Computed values

a P vacancy near the Al₂O₃/In-terminated InP(001) interface (4.9 Å into the InP from interface 2, the lower cation-terminated (001) face of InP against Al2O3, at a site bonded to 4 In) was studied in HSE06 (remark: one site in one model; this method missed its lab check), where its isotropic 115In hyperfine parameter at the most spin-polarized atom in charge state 0 equals 1875.8 MHz.
Within HSE06, an As vacancy near the interface of Al₂O₃ on cation-terminated In₀.₅Ga₀.₅As(001) (2.0 Å from interface 1 toward the In₀.₅Ga₀.₅As bulk, top cation-terminated (001) In₀.₅Ga₀.₅As/Al₂O₃ boundary, bonds to 2 Ga + 2 In) (remark: one site in one model; this method missed its lab check) is found to have an isotropic 115In hyperfine parameter at the most spin-polarized atom in charge state 0 of 2314.3 MHz.